Calculated properties

HSE predicts that NiB4 (11-20) in R-3m (5.8 Å film) (remark: doubtful: it includes the strain energy of another functional's geometry) has a specific surface energy of 2.5 J/m^2.
r²SCAN gives CaIrSn (100) in P4/nmm (11.0 Å film) a calculated energy gap of 0.0 eV.
PBEsol+DMFT predicts that a substitutional vanadium impurity at the Pt site in 1T-PtS2 (16.7% V) has a maximum dynamically screened moment of a d shell in the paramagnetic state of 2.542 μB and a largest instantaneous d-electron local moment of 2.885 μB.
r²SCAN gives Mg2PtSn (110) in P4/mmm (8.9 Å film) (remark: doubtful) a DOS within ~0.2 eV of EF of 0.390 states/eV per atom.
GAM gives a neutral P interstitial in HfPTe in C2/m (30-atom cell, from the pure elements) (remark: doubtful: it includes the strain energy of another functional's geometry) a formation enthalpy of 3.6 eV.
SevenNet-0 (machine-learned potential) gives neutral Sr_i in Ba2SrBr6 in P31m (27-atom cell, from the pure elements) a formation enthalpy of -0.1 eV.
GGA-PBEsol gives Cl_O in Ca3ZnO in R-3m (1 in 7) a substitution energy E_sub of 3.5 eV.
GGA-PBEsol predicts that neutral V_La (site 1 of 2) in La3YSb4 in Cmmm (32-atom cell) has a DOS within ~0.4 eV of EF of 0.467 states/eV per atom.
HISS gives a (10-10) film of Hf3RhPd2Al3 (about 12 Å thick (on the ordered crystal's own axes), with Pt for the outermost Pd) a DOS within ~0.2 eV of EF of 0.475 states/eV per atom.
GGA-PBEsol predicts that Mo4GaGeC2 (11-20) in P-6m2 (6.2 Å film) has a DOS within ~0.2 eV of EF of 0.761 states/eV per atom.
CAM-B3LYP predicts that a neutral Co interstitial in Rb2CoI4 in P21/m (28-atom cell) (remark: doubtful) has a calculated widest DOS gap near the Fermi level EF of 3.839 eV.
HSE gives Cs5CuAs2 (10-10) in R-3m (7.1 Å film) (remark: doubtful: it includes the strain energy of another functional's geometry) a specific surface energy of 0.2 J/m^2.